Calculations on the (100) face of copper bismuth sulfide (CuBiS2) (Fdd2, orthorhombic) (5.7 Å thin film) with DFT-PBEsol yield a work function of 5.04 eV.
With DFT-r2SCAN, we obtain for a film with its surfaces parallel to the (100) planes of Ru4Ir4Co intermetallic (thickness t ≈ 8 Å (ordered-cell indices), Cu substitution at the outermost Ir sites) (remark: doubtful) a work function of 4.36 eV.